First-principles data

crystal, symmetry, theory, result
In1 Mg1 Sr4, C2/c, r2SCAN, formation energy -0.2 eV atom⁻¹
NbO2, I41/amd, r2SCAN, width of the photon-energy range with hyperbolic dispersion 1.16 eV; absorptive part ε2 of the interband dielectric function averaged from 800 to 2500 nm 1.6
In2 Mg3 Ni2, R-3m, r2SCAN, bulk elastic modulus 75 GPa
Cr1 Fe1 Ta2, Cmcm, r2SCAN, abs(m_spin) on Fe (SOC) 1.64 μB; total spin magnetization with SOC 1.19 μB per formula unit
Ge1 Na4 O3, Cc, r2SCAN, effective mass mn* for electrons 9° away from [10−1] 0.96 m0; effective mass mn* for electrons 10° away from [101] 1.3 m0
Si2 Sr1 Zn1, Pnma, r2SCAN, formation energy -0.4 eV atom⁻¹
Ga4 V3, P4/nmm, r2SCAN, Ga–Ga nearest-neighbor distance 2.57 angstrom; V–V nearest-neighbor distance 2.59 angstrom; distance between the nearest vanadium and gallium atoms 2.62 angstrom
HfTiPd2Cu2Al2, P-4m2, r2SCAN, elastic tensor component C11 244 GPa; elastic tensor component C12 89.5 GPa; elastic tensor component C13 146 GPa; elastic tensor component C33 188 GPa; elastic tensor component C44 77.7 GPa; elastic tensor component C66 21.8 GPa
As1 Ni1 Te1, P2_1/c, r2SCAN, number of electrons in occupied 3d states per Ni atom 8.8; band center ε_3d − EF of occupied Ni states -2.57 eV; number of electrons in occupied 4s states per As atom 1.8; band center ε_4s − EF of occupied As states -11.20 eV; number of electrons in occupied 4p states per As atom 3.5; band center ε_4p − EF of occupied As states -3.83 eV
Cl5 I1 Tl1, C2/c, HSE06, computed Eg^SOC 0.00 eV
Ca3 Ni4 Sn4, I-43m, r2SCAN, interband ε2 at 0.5 eV 38; interband ε2 at 0.75 eV 36; interband ε2 at 1 eV 26; interband ε2 at 1.25 eV 31; interband ε2 at 1.5 eV 26; interband ε2 at 2 eV 14
F1 O3 V2, Amm2, r2SCAN+U, number of electrons in occupied 3d states per V atom 3.0; DOS-weighted average of E − E_VBM over occupied V 3d states -3.05 eV; number of electrons in occupied 2p states per O atom 4.9; DOS-weighted average of E − E_VBM over occupied O 2p states -4.25 eV; number of electrons in occupied 2p states per F atom 5.6; DOS-weighted average of E − E_VBM over occupied F 2p states -6.04 eV
O1 Pt2 Ti4, Fd-3m, r2SCAN, net magnetization 0.11 T; P(EF) 82 %
Ni1 Se1 Sn1, Pca2_1, r2SCAN, elastic tensor component C11 200 GPa; elastic tensor component C12 51.8 GPa; elastic tensor component C13 47.9 GPa; elastic tensor component C22 196 GPa; elastic tensor component C23 46.4 GPa; elastic tensor component C33 205 GPa
Ac1 Cs3 Pu2 S6, C2/m, r2SCAN+rVV10, mean Cs Bader volume 37.3 Å³; mean Ac Bader volume 25.0 Å³; mean Pu Bader volume 21.2 Å³; mean S Bader volume 33.4 Å³
Rh6B3As, P21/m, r2SCAN, mean Rh Bader volume 14.7 Å³; mean B Bader volume 6.7 Å³; mean As Bader volume 14.2 Å³
Li4PrEr3Te8, R-3m, r2SCAN+rVV10, average volume per atom 29 A^3/atom
Fe1 O6 Sr2 Zr1, Fm-3m, r2SCAN, AFM ordering temperature (TN) 348 K; T_MFA 468 K; Curie–Weiss temperature 350 K; magnon bandwidth 118 meV; maximum magnon propagation speed 16 km/s
C1 In1 V2, R-3m, r2SCAN, R at λ = 450 nm 53 %; R at λ = 550 nm 53 %; R at λ = 633 nm 53 %; R at λ = 650 nm 53 %
Br6 Hf1 Hg1 In2, P1, r2SCAN+rVV10, average volume per atom 31 A^3/atom
jalpaite (Ag3CuS2), -, r2SCAN, me* 0.36 m0
Ga1 Mg2 Ti1, P4/mmm, r2SCAN, average net Bader charge per Ga atom -2.39 e
Ca1 Co1 Mn1 Si2, I-4m2, r2SCAN, mean Ca Bader volume 12.6 Å³; mean Mn Bader volume 13.2 Å³; mean Co Bader volume 15.0 Å³; mean Si Bader volume 19.1 Å³
Hf2 K1 S4, P2/m, r2SCAN+rVV10, bare plasma frequency ωpl 3.04 eV; Fermi-surface rms average of vF 5.28 ×10⁵ m/s; product of electrical resistivity ρ and carrier mean free path λ 28.7 ×10⁻¹⁶ Ω m²; lowest plasma frequency ωp 0.62 eV; largest principal plasma frequency 3.75 eV; resistivity scaling figure of merit ρλ for the best axis 18.5 ×10⁻¹⁶ Ω m²
Ag1 Al2 Au1 La1, I-4m2, r2SCAN, average volume per atom 21 A^3/atom
C12H12Br2Cl2CuN2, P-1, r2SCAN+rVV10, local magnetic moment on N 0.05 μB; local magnetic moment on Cu 0.54 μB; local magnetic moment on Br 0.10 μB
Ga3 Ru4 Sc1, Pmmm, r2SCAN, R at λ = 450 nm 43 %; R at λ = 550 nm 37 %; R at λ = 633 nm 37 %; R at λ = 650 nm 39 %
Y6GeSi2Te3, C2/m, HSE06, computed Eg^SOC 0.00 eV
HfZrSi4, Amm2, r2SCAN, "bare conduction-electron plasma energy Ep 3.81 eV; minimum principal-axis bare plasma energy ħω_p,min 2.64 eV; energy of the lowest-lying plasmon 18.57 eV; solar energy absorption of an opaque layer 46 %; luminous transmittance T_lum for a 10 nm thin film 18 %; width of the photon-energy range with hyperbolic dispersion 0.00 eV"
Cu1 H12 I4 N4, C2/m, r2SCAN+rVV10, abs(m_spin) on Cu (SOC) 0.65 μB; total spin magnetization with SOC 1.00 μB per formula unit
As1 Ga1 O1 V1, P4/nmm, r2SCAN, d ln M/d ln V 0.44; B 64.2 GPa
Ag2 Mg2 Sn2 Y1, R-3m, r2SCAN, mean Y Bader volume 18.1 Å³; mean Mg Bader volume 6.6 Å³; mean Ag Bader volume 26.7 Å³; mean Sn Bader volume 34.6 Å³